Formula, Symmetry, Case, Method, Volume [Å³/atom]
In4GaP2Sb3, R3m, -, vdW-DF-cx, 30.5
orthorhombic GaInTe3, Cmc21, +1.5% uniaxial strain along [100], HSE06+D3(BJ), 30.4